- baddeleyite-type hafnium oxide, tungsten–lanthanum complex (W_Hf–La_Hf), charge -1, spin 1, about C1 symmetry, nucleus: Hf with 7 O at 2.04 to 2.24 Å, 3.38 Å from the atom with the most spin: DD-PBE0 on HSE06 geometries (remark: hardly checked against measurements for such a metal; the isotropic part lacks core polarization) A_iso(¹⁷⁷Hf) 8.85 MHz, dipolar ¹⁷⁷Hf hyperfine coupling constant T (A∥ = a_iso + 2T) 0.28 MHz